DFT results

Formula & System & Functional & Shortest nonbonded H···O distance between adsorbate H and surface O [angstrom] \\
\hline
pyridine adsorbed on α-cristobalite SiO2(101) with 4.9 Si-H per nm² & non-dissociative adsorption, θ = 0.61 nm⁻² & r2SCAN+rVV10 & 2.60 \\